Simulation summary

crystal	symmetry	system	method	remark	result
the reaction NH3* → NH2* + H* on Ir(111) precovered with 1.2 (MeCp) per nm²	-	1.61 nm² cell	optB88-vdW//rev-vdW-DF2	not checked against measurements	energy change of the surface reaction, each species adsorbed on its own 0.35 eV
3C-silicon carbide	F-43m	Si self-interstitial (Si_i), 3C polytype, charge +1, spin 1/2, about Cs symmetry, nucleus: Si with 3 C at 1.75 to 1.95 Å and 4 Si at 2.14 to 2.48 Å, part of the defect and with the most spin	HSE06	this charge is never the stable one; the state is in doubt; the isotropic part lacks core polarization	²⁹Si isotropic hyperfine coupling constant -582 MHz; ²⁹Si anisotropic HFCC A_aniso (A∥ = A_iso + 2A_aniso) -47.9 MHz
reduced-density amorphous InGaZnO4 (ρ = 4.75 g cm⁻³)	-	O atom (bonded to 2 In and 2 Zn; 3.12 Å from the defect) at interstitial H (charge -1; as H on metal; nearest metals In at 1.9 Å, In at 2.1 Å, In at 2.8 Å, In at 2.8 Å and Zn at 2.9 Å)	r2SCAN	such values missed their lab check; a learned potential made the glass; the structure isn't a minimum in HSE06; usually not the lowest form at this charge; the sign means little, as η is near 1	¹⁷O NMR quadrupolar coupling parameter C_Q 2.11 MHz; ηQ 0.97
electron-impact ion-pair formation from gas-phase Os(OH)3 yielding Os(OH)2⁺ and OH⁻	-	-	CCSD(T)//ωB97X-D3(BJ)	not checked against measurements; includes a large, rough spin-orbit shift; a ground state's spin is unsure	reaction threshold energy from thermochemistry at 0 K 9.73 eV
B and La co-doped wurtzite AlN (4.17% and 4.17% of cation sites, respectively)	-	σ = 0, monodomain, single SQS configuration, Al44B2La2N48	HSE06	not checked against measurements	stiffness coefficient C11 369 GPa; stiffness coefficient C12 140 GPa; stiffness coefficient C13 113 GPa; stiffness coefficient C33 364 GPa; stiffness coefficient C44 109 GPa
anatase TiO2	I41/amd	Fe on Ti's site, with the pure elements as reservoirs	HSE06	not converged with the cell's size; a hybrid suits this metal reservoir poorly; not checked against measurements	defect formation energy of the -2 charge state for EF at the valence band edge 11.26 eV
amorphous-state AlF3	-	reaction Al* + 3 F* + SiI4(g) → Al vacancy + AlF2I(g) + SiFI3(g) at a top Al atom (originally bonded to 5 F), simulation cell with a 1.39 nm² cross-section parallel to the surface	HSE06-D3(BJ)//r²SCAN+rVV10	r2SCAN+rVV10 missed its lab check on which materials etch; one site of one small amorphous model	overall reaction energy per atom removed 3.77 eV
bare Ru(0001) surface	-	reaction Ru(C6H6)(chd) → C12H13Ru* + H* (by C-H scission; Ru(C6H6)(chd) = (benzene)(1,3-cyclohexadiene)ruthenium) at a full inhibitor layer of butanethiol (bound by BuSH → C4H9S* + ½ H2; 5.7 per nm²), less one molecule per cell,, 1.57 nm² periodic slab, gas held at 10 Pa	transition-state theory on r²SCAN+rVV10	not checked against measurements; an unconfirmed saddle; with estimated vibrations	Ea(from adsorbed state, 250 °C) in the Arrhenius rate law 1.20 eV; lg(A/s⁻¹) for the forward reaction of the adsorbed reactant, T = 250 °C 12.9; log10 of the rate constant from the adsorbed state in s⁻¹ at 250 °C 1.3; log10 of the backward rate constant (s⁻¹) at 250 °C 5.5; log10 of the fraction of impinging molecules that react at 250 °C -11.4
monoclinic gallium oxide	-	calculated under the RTA at a temperature of 300 K	PBEsol (partly with r²SCAN force constants) + Boltzmann transport (3- and 4-phonon and isotope scattering)	-	Λph at 10% cumulative κph 5.4 nm; Λph at 50% cumulative κph 67 nm; Λph at 90% cumulative κph 820 nm
diamond-cubic Ge	Fd-3m	Fe on Ge's site, net spin 2 μB at charge 0 and 3 μB at charge -1, in a metastable form at charge -1	DD-r²SCAN	the spin is unsure; may be a broken-symmetry spin state; a lower electronic state was found; depends on the cell's size; such barriers missed their lab check, and real ones can be far lower	Marcus barrier height for electron trapping at the defect with charge 0 1.51 eV
dissociative attachment process e + RuF2Cl2 → F + RuFCl2⁻ in the gas phase	-	-	B2GP-PLYP-D3(BJ)//ωB97X-D3(BJ)	not checked against measurements; a ground state's spin is unsure	reaction threshold energy from thermochemistry at 0 K -0.32 eV
wurtzite beryllium oxide	-	Y substitutional on Be (YBe)	G₀W₀@r²SCAN + r²SCAN relaxation energies	less sure for a partly filled d or f shell; the host's gap may be too narrow; not converged with the cell's size; not checked against measurements	acceptor ionization energy (0/1-) 9.18 eV
an isolated pair of neutral K and Ir atoms	-	lowest electronic state found, classical scattering by the repulsive part of the potential, by centre-of-mass energy	scalar-relativistic MP2	not checked against measurements; far from CCSD(T), as second order isn't enough	momentum-transport cross section for collisions at 100 eV 4.11 Å²; momentum-transport cross section for collisions at 300 eV 2.63 Å²; momentum-transport cross section for collisions at 1000 eV 1.48 Å²; momentum-transport cross section for collisions at 3000 eV 0.771 Å²
α-cristobalite SiO2(101) with single silanols (one OH per surface Si) at 4.9 per nm²	-	reaction O-H* + HfCp2Me2 → O-Hf(C5H5)2Me* + CH4 (first ligand exchange), cell cross-section 1.63 nm² parallel to the surface	ωB97M-V//r²SCAN+rVV10	r2SCAN+rVV10 missed its lab check on barriers	ΔE‡ (from the adsorbed state) 0.45 eV; energy of the transition state above the separated reactants -0.34 eV; reverse barrier from the adsorbed products 2.43 eV; overall barrier height, largest energy difference between any state and a later, higher one, counting desorption 0.45 eV
surface reaction WOF4* + Si* ⟶ WOF3* + SiF* on the W(110) slab	-	-	optB88-vdW//rev-vdW-DF2	the same calculation in rev-vdW-DF2 missed its lab check	activation energy relative to the separately adsorbed reactants 0.45 eV
copper dialuminide	I4/mcm	Fe substitutional on Al (FeAl)	r2SCAN	-	partial charge on iron from Bader analysis -0.15 e; atomic magnetic moment of iron 2.86 μB; relaxation volume -4.0 Å³; minimum Fe-Al distance 2.56 Å; minimum Fe-Cu distance 2.62 Å